First-principles data

| crystal | symmetry | method | powder d_eff in the static limit [pm/V] | static second-harmonic d coefficient for like polarizations in the most favorable direction [pm/V] |
|---|---|---|---|---|
| AlWO3F3 | R3 | r2SCAN, static, by perturbation theory | 1.02 | 2.15 |